When randomly placed W vacancies in WC (P-6m2) (11.8 per 100 lattice sites, or 24% of the W sites) is calculated with r2SCAN on PBEsol geometries (remark: some light atoms bonded to each other; not fully relaxed), the density of states at the Fermi level is 0.29 states/(eV atom). We ran r2SCAN on PBEsol geometries on randomly distributed N interstitials in tungsten disilicide (#139) (12.2 per 100 lattice sites) (remark: a cell changed shape, which a film might not allow) and found that its density of states at the Fermi level is 0.19 states/(eV atom). We ran r²SCAN on a freestanding NW (wire axis ∥ [111], D = 0.57 nm) of copper (#225) (14 atoms per repeat) and found that its density of states at the Fermi level is 0.429 states/(eV atom). We ran PBEsol + non-self-consistent spin-orbit coupling on rescaled r2SCAN geometries on an unsupported 0.7-nm-thick nanosheet with (110) faces, made of tantalum (#229) (3 atomic layers, with 6.5 Cl atoms/nm² adsorbed in an ordered layer on the top face) and found that its density of states at the Fermi level (per atom of the conductor) is 1.12 states/(eV atom).